Calculated properties

[AM05] Co2AlSi2 (space group P-3m1), Ge substituting for Co, 1 in 12 (remark: doubtful: it includes the strain energy of another functional's geometry): energy of substitution = 3.26 eV
[GGA-PBEsol] tetragonal Cu5 Ni2 Pt1 (space group #139): wavenumber of the lowest-lying optical phonon at the Brillouin zone centre (negative if imaginary) = 109.2 cm⁻¹
[GGA-PBEsol] cubic K7 Li1 O4 (space group #215): volume per atom = 19.8 Å³/atom
[r2SCAN meta-GGA] tetragonal Ga2 S2 Te1 (space group #109), Sb-on-Te substitution, 1 in 8: net spin magnetisation per cell = 1 Bohr magnetons, maximum local spin moment = 0.378 Bohr magnetons
[HSE06 hybrid DFT] monoclinic Al1 As1 Ga5 Sb5 (space group #6), neutral F interstitial defect, 24-atom cell (remark: doubtful): net spin magnetisation per cell = 0.500 Bohr magnetons, maximum local spin moment = 0.089 Bohr magnetons
[GGA-PBEsol] SrPtAs (space group P-6m2), (11-20) surface, 8.5 Å film: E_vac − EF = 3.66 eV
[r2SCAN+D3(BJ)] monoclinic Hf1 Te8 Ti2 Zr1 (space group #12): volume per atom = 28.9 Å³/atom
[optPBE-vdW] Sc7Co2Se2 (space group Imm2), (010) surface, 13.8 Å film (remark: doubtful: it includes the strain energy of another functional's geometry): surface formation energy = 1.83 J/m²
[r2SCAN meta-GGA] rhombohedral Ag1 Cu1 (space group #166), (112̄0) surface, 8.3 Å film: avg. NN distance rNN = 2.591 Å, film thickness t from the outermost nuclear positions = 7.057 Å, separation of the closest pair of atoms = 2.496 Å
[GGA-PBEsol] tetragonal Ru2 Sn1 U2 (space group #127), Bi-on-Sn substitution, 1 in 6: energy of substitution = 0.60 eV
[mBEEF] tetragonal Ge2 Nb1 Ru3 (space group #123), (101) surface, 8.6 Å film (remark: doubtful: it includes the strain energy of another functional's geometry): surface formation energy = 2.05 J/m²
[HSE06 hybrid DFT] CuCNS (space group P63mc), Rh substituting for Cu, 25% Rh (remark: doubtful): net spin magnetisation per cell = 0.222 Bohr magnetons, maximum local spin moment = 0.258 Bohr magnetons
[GGA-PBEsol] orthorhombic Cd2 S2 Se3 Zn3 (space group #44): bulk modulus K = 64 GPa
[GGA-PBEsol] tetragonal C4 Nb1 Zr4 (space group #87), Ti-on-Zr substitution, 1 in 16: density of electronic states g(E) within roughly 0.4 eV on either side of the Fermi level = 0.411 states/eV per atom
[r2SCAN meta-GGA] monoclinic Co5 Fe2 (space group #12): net magnetization = 2.09 μB per atom
[HSE06 hybrid DFT] Tl2ReCl2Br4 (space group C2/m) (remark: not the ground state): net magnetization = 0.33 μB per atom
[rev-vdW-DF2] monoclinic Hf1 Pt1 Se3 Te1 (space group #12), atomically thin sheet, 1 layer: cleavage energy Ecl = 0.33 J/m²
[HSE06 hybrid DFT] wurtsalt ZnZrN₂ (space group #156), (112̄0) surface, 6.5 Å film: surface formation energy = 1.48 J/m²
[HSE06 hybrid DFT] monoclinic Al5 As2 P3 (space group #5), (100) surface, 13.2 Å film: calculated minimum direct energy gap = 1.318 eV
[GGA-PBEsol] cubic Au1 In1 Sc1 Zn1 (space group #216) (remark: doubtful): density of electronic states g(E) within roughly 0.2 eV on either side of the Fermi level = 0.354 states/eV per atom, ⟨vF⟩ = 7.233 10⁵ m/s
[DFT-LDA] tetragonal Pb5 Se4 Te1 (space group #139), (001) surface, 15.4 Å film: electron affinity = 4.37 eV
[rev-vdW-DF2] trigonal Hf2 Te6 Ti1 (space group #164), Se-on-Te substitution (site 1 of 3), 1 in 24: density of electronic states g(E) within roughly 0.4 eV on either side of the Fermi level = 0.357 states/eV per atom
[r2SCAN+rVV10] tetragonal As2 Ba1 Ir1 Ni1 (space group #119), neutral Ba vacancy defect, 25-atom cell, from the pure elements: formation energy = 2.91 eV
[GGA-PBEsol] monoclinic Cd2 S1 Se4 Zn3 (space group #5), (100) surface, 18.2 Å film: electron affinity = 4.66 eV